In2O3-Ga2O3-SnO2-ZnO glass (molar ratio 62.1:10.3:15.5:12.1) was studied in r²SCAN+rVV10 (remark: a learned potential made the glass; this method failed its lab check; its conductivities tend to be low), where its Allen-Feldman thermal conductivity (100 K) equals 0.443 W/(m K), its Allen-Feldman thermal conductivity (150 K) equals 0.576 W/(m K), its Allen-Feldman thermal conductivity (200 K) equals 0.667 W/(m K), its Allen-Feldman thermal conductivity (250 K) equals 0.728 W/(m K), its Allen-Feldman thermal conductivity (400 K) equals 0.821 W/(m K) and its Allen-Feldman thermal conductivity (500 K) equals 0.848 W/(m K).
Within r²SCAN+rVV10, In0.75Sn0.15Ga0.1O1.575 glass (remark: a learned potential made the glass; this method failed its lab check; its conductivities tend to be low) is found to have a Allen-Feldman thermal conductivity (100 K) of 0.451 W/(m K), a Allen-Feldman thermal conductivity (150 K) of 0.594 W/(m K), a Allen-Feldman thermal conductivity (200 K) of 0.694 W/(m K), a Allen-Feldman thermal conductivity (250 K) of 0.762 W/(m K), a Allen-Feldman thermal conductivity (400 K) of 0.867 W/(m K) and a Allen-Feldman thermal conductivity (500 K) of 0.897 W/(m K).